DFT results

Crystal	Case	Functional	Remark	Effective formation energy (against the bulk, stoichiometric crystal at 300 °C) [eV]
the Si vacancy on Ca/Si-terminated R-3m CaSi2(10-11)	ideal cut, lowest-energy termination	RPBE	not checked against measurements; may depend on the cell's size; uses lower magnetic states in which it wasn't relaxed; this ideal face wouldn't be stable in equilibrium	0.44